- chromium iron arsenide CrFeAs2 (P-3m1): DFT-LDA calculated VBM–CBM gap 0.00 eV
- t-ZrO2: HSE06@PBE calculated VBM–CBM gap 6.09 eV; vs measured: band gap 5.8 eV (tetragonal)
- ordered Ga0.6Al0.4Sb (R3m): rVV10 (remark: doubtful: the gap is so narrow that the bands may be crossed or inverted) calculated VBM–CBM gap 0.02 eV; vs measured: Ga0.6Al0.4Sb (alloy, F-43m): band gap 1.16 eV (300 K, cast ingot, p-type 8.6e17 to 2.8e18 cm-3, optical)
- α-Na2MoO4, ε_[001] = +1%, uniaxial: HSE06@PBE calculated VBM–CBM gap 6.32 eV; vs measured: unstrained Na2MoO4 (Fd-3m): optical gap 4.57 eV (absorption edge from [F(R)hv]^2 plot, UV-Vis diffuse reflectance)
- molybdenum tantalum nitride MoTaN2 (P4/mmm): DFT (PBEsol) calculated VBM–CBM gap 0.00 eV
- molybdenum chromium nitride Mo7CrN8 (Cm): DFT-LDA calculated VBM–CBM gap 0.00 eV
- PbCdI4 (P2/m): DFT (PBE) calculated VBM–CBM gap 2.05 eV
- anatase-type SnO2, ε_biax = -4.5% in the (100) plane: DFT (PBE) calculated VBM–CBM gap 2.11 eV; vs measured: unstrained SnO2 (phase not stated): band gap 3.6 eV (macroscopic bulk)